Simulation summary

formula & symmetry & case & theory & ionization potential [eV] \\
\hline
BaYCuSe3 (010) surface & Cmcm & terminated by half a plane of Ba over half a plane of Ba and 2 Se, from the bulk band edges & HSE06 & 2.63 \\